DFT results

formula & space group & system & theory & result \\
\hline
In2AlGaP4 & Cm, monoclinic & - & rSCAN & alloy formation enthalpy from the P3m1 parent compounds InGaP2 and InAlP2 0.629 meV/atom \\
PdNi & R-3m, rhombohedral & Co-for-Ni substitution (Co_Ni), sublattice concentration 1/16 & PET-OMat-S (machine-learned potential) & substitution energy E_sub 0.05 eV \\